NiCuIn4 (I422) by r2SCAN (remark: doubtful) -> DOS near EF (about ±0.2 eV) 0.426 states/eV per atom
L12 VRh3, uniaxial [111] strain of +0.75% by HSE06 -> DOS near EF (about ±0.2 eV) 0.387 states/eV per atom, average Fermi velocity 6.472 10⁵ m/s, E_strained − E_unstrained 1.226 meV per atom, uniaxial stress (tension positive) 3.938 GPa
Nb3W3AlSn (R3) by r2SCAN -> DOS near EF (about ±0.2 eV) 0.481 states/eV per atom
L12 NbRh3, -3% biaxial (111) strain at constant perpendicular cell length by PBEsol -> DOS near EF (about ±0.2 eV) 0.503 states/eV per atom, average Fermi velocity 5.729 10⁵ m/s, E_strained − E_unstrained 61.80 meV per atom, half-trace of the in-plane stress tensor (compression negative) -25.27 GPa